Computed values

At the HSE06 level, P_Si near the SiO$_{2}$/Si$_{3}$N$_{4}$ interface (at a depth of 0.9 Å in amorphous SiO$_{2}$ from interface 2, with 1 N and 3 O nearest neighbors) (remark: one site in one model; a metastable level; this method missed its lab check) shows an E − E$_{V}$ of amorphous Si$_{3}$N$_{4}$ for the vertical 0 → +1 transition of -0.14 eV, an energy gained by relaxing the defect in charge state +1 from the geometry of charge state 0 of 2.77 eV and an offset ΔQ of the potential energy minima in the configuration coordinate diagram, +1/0 of 5.3 amu^½ Å.